DFT results

quartz (silica) in P3₂21, substitutional Au impurity at the Si site, charge -2, spin 1/2, about C1 symmetry, nucleus: O with 1 Si at 1.56 Å and 1 Au at 2.22 Å, 2.22 Å from the atom with the most spin by DD-PBE0 on HSE06 geometries -> a_iso(¹⁷O) -90.2 MHz, anisotropic part b of the ¹⁷O hyperfine interaction (A∥ = a_iso + 2b) -23.0 MHz, ∫(ρ↑ − ρ↓) dV over the atom's Voronoi cell 0.134 electrons